Simulation summary

With r²SCAN, we obtain for NaCaSbO4 [P21] a volume of 13.0 Å^3/atom. With r²SCAN+U, we obtain for Cs3Li2Mn2O8 [Cm] (remark: the magnetic order is undecided) a net magnetization of 0.20 μB per atom. With HSE06, we obtain for Be2BaAs2 [I4/mcm] a calculated electronic band gap of 1.52 eV. With HSE06, we obtain for NaCaGaN2 [P2/m] a calculated direct gap Eg^dir of 1.72 eV.